DFT results

crystal  symmetry  case  functional  result
Mg2SiSe4 (1 2 1)  Pnma  terminated by Se over 2 Se, from the bulk band edges  HSE06  E_vac − E_CBM 3.62 eV
Mg2HgTe3  Cc  Al replacing Mg, Wyckoff position 4a (0, 0.08, 0)  r2SCAN+rVV10 with HSE06 band edges  (-1/+1) defect level above the top of the valence band 1.88 eV; (-1/+1) defect level below the bottom of the conduction band 0.20 eV